Within r²SCAN, monoclinic Y13Co2 (No. 12) is found to have a cell volume per atom of 30.3 Å^3/atom.
Ni8Si (I4/mmm) (compare: mixture) was studied in RPBE, where its volume V from the Hammer–Hansen–Nørskov functional (RPBE) equals 11.10 Å^3/atom, its ΔE_f (RPBE) equals -0.170 eV atom⁻¹ and its maximum local magnetic moment (RPBE) equals 0.42 μB.
Within r²SCAN, the neutral Y vacancy in hexagonal YPt2Sn (No. 194) (Y-rich) is found to have a formation energy of 5.07 eV.
Interstitial Na in orthorhombic In2AlN3 (No. 36) was studied in r²SCAN, where its volume change on inserting one Na atom equals 13.4 Å3 and its Na-induced change in net cell magnetic moment (one atom added) equals 0.00 μB.
Within RPBE, the (110) B2 NdZn surface is found to have a DFT-RPBE adsorption energy E_ads of N of -1.07 eV.
Within r²SCAN, SrIr2Al5 (Immm) is found to have an E_f of -0.74 eV atom⁻¹.
TcPt8Ga7Sn8 (F-43m) (no spin) was studied in r²SCAN, where its cell volume per atom equals 19.8 Å^3/atom.
tetragonal HfMn4P2 (No. 136) was studied in r²SCAN, where its maximum on-site magnetic moment equals 2.28 μB, its saturation magnetization equals 0.00 T, its abs((N_↑ − N_↓)/(N_↑ + N_↓)) at E_F equals 0.00 % and its energy gain of the FM state over the most stable alternative spin configuration equals -97 meV per magnetic atom.
The (100) surface of YMoO3 (Pnma) was studied in HSE06, as a correction to r2SCAN (remark: about 0.5 eV less on a face of like energy), where its HSE06 electron affinity equals 1.51 eV and its E_vac − E_VBM (HSE06) equals 4.18 eV.
the (0001) trigonal MgZn2As2 surface (No. 164) (against: InP) was studied in r2SCAN+rVV10, where its VBM depth below vacuum (semi-local functional) equals 4.29 eV and its electron affinity E_ea calculated with a semilocal XC functional equals 3.80 eV.
Within r²SCAN, monoclinic Cd2Ge2AsP3 (No. 5) (gap: HSE06, wavelength: 589, thickness: 500) is found to have a theoretical Kane energy E_P of the lowest direct interband transition of 4.42 eV.
weberite (Na2MgAlF7) was studied in r2SCAN+rVV10, where its net magnetization equals 0.00 μB/atom.